First-principles data

| Compound | Symmetry | Method | dNN(Sb–Sb) [Å] | Sn–Sb nearest-neighbor distance [Å] |
|---|---|---|---|---|
| orthorhombic SnSb₃ | Pmm2, No. 25 | r²SCAN+rVV10 | 2.91 | 2.95 |